Compound	Space group	Functional	Reflectance trough wavelength [nm]	Minimum reflectance of the dip [%]
tetragonal CrMn2Ni9	No. 123	r²SCAN	700	51
tetragonal Ca2Ru2SnSi	No. 99	r²SCAN	490	36
cubic MnCo3C	No. 221	r²SCAN	680	48
trigonal Pt2Zn2Ga	No. 164	r²SCAN	570	43